| compound | method | remark | energy change on adsorbing an isolated atom on the surface (negative if bound) [eV] |
|---|---|---|---|
| a single Mo adatom on Cu(111) with In in a quarter of its top layer | r2SCAN+rVV10 | this method missed its lab check on metal adatoms; functionals disagree on its spin; the added element's arrangement is assumed | -2.852 |